Computed values

r2SCAN+rVV10 predicts that ZrSnPtSeS5 in Cm has a calculated density of 5.370 g cm⁻³, a mean NN distance of 2.478 Å, an a of 18.36 Å, a b lattice parameter of 3.659 Å, a unit cell dimension c of 5.932 Å and a lattice angle β of the conventional cell of 91.01 degrees.